Simulation summary

BEEF-vdW run on tetragonal Ti₂Pd₃Ag (P4mm, #99) finished: computed band gap = 0.00 eV